With DFT-LDA, we obtain for GaB2P3 in Imm2 (remark: without LO-TO splitting) a highest zone-center phonon frequency of 754 cm-1. Calculations on Ti2FeIr2CuGa2 in P-4m2 with HISS yield a volume of 13.4 Å³/atom. With SG4, we obtain for Ga3AlP2As2 in R3m a formation energy of -0.34 eV/atom. Calculations on BeZnTe2 in I-42d with HISS yield a lowest optical phonon at the zone centre (negative if imaginary) of 74.51 cm⁻¹. Calculations on GaAl3Sb4 in P-43m with PET-OMat-S (machine-learned potential) yield a volume of 30.2 Å³/atom. With HSEsol, we obtain for zinc hexafluorotitanate in R-3 a computed band gap of 6.41 eV. Calculations on Ba2LaZrO6 in C2/m with DFT (PBEsol) yield a formation energy of -3.01 eV/atom. Calculations on FeCo2Pd in P4mm with EAM (force field) (remark: without LO-TO splitting) yield a highest zone-center phonon frequency of 290 cm-1. With DFT (PBEsol), we obtain for NaHSe in P21/m a computed smallest direct gap of 2.328 eV. With DFT-LDA, we obtain for InAl3Sb4 in P-43m (at a pressure of 2 GPa) a volume of 29.0 Å³/atom. Calculations on MgRh2NiC in P4/mmm ((110)-plane biaxial strain: -1.6%) with MACE-MPA-0 (machine-learned potential) yield a volume of 12.2 Å³/atom. With DFT (PBEsol), we obtain for rhombohedral tricalcium silicate in R3m (ε_[0001] = -0.5%, uniaxial) an energy relative to the unstrained cell of 0.150 meV/atom and a uniaxial stress, positive in tension of -0.713 GPa. With HSE06 hybrid DFT, we obtain for SrMg2Sn2 in I4/mmm a volume of 29.2 Å³/atom. With BEEF-vdW, we obtain for Ir4Mg4AlB in C2/m a formation energy of -0.48 eV/atom. With DFT-LDA, we obtain for ZrPbO4 in I-4m2 a computed band gap of 1.53 eV. With r2SCAN meta-GGA, we obtain for BaPdZnGa in R3m a lattice constant a of 4.426 Å, a lattice constant c of 17.40 Å, a density of 6.393 g/cm³ and a mean distance to the nearest neighbour of 2.755 Å. With DD-r2SCANH, we obtain for ScInN2 in Pmmn a computed smallest direct gap of 3.150 eV. Calculations on CoNiCu in P3m1 with HSE06 hybrid DFT yield a volume of 11.4 Å³/atom. With TM, we obtain for RuTiAl in I4mm (+4.5% shear, axes [110] and [001]) a net magnetic moment of 0.25 μB/atom. With r2SCAN+SOC, we obtain for Pd2CuSn2 in P-3m1 a density of states within about 0.2 eV of the Fermi level of 0.272 states/eV per atom. With DD-RSH-CAM+SOC, we obtain for In2SnO5 in Cmcm a computed band gap of 4.26 eV. Calculations on zinc metasilicate in R3c with DFT (PBEsol) yield a static dielectric constant of 24.3. With DFT-LDA, we obtain for NiAs-type aluminum phosphide (at a pressure of 4 GPa) (remark: without LO-TO splitting) a highest zone-center phonon frequency of 460 cm-1. Calculations on calcium stannate in R3c with HSE06 hybrid DFT (remark: without LO-TO splitting) yield a highest zone-center phonon frequency of 747 cm-1.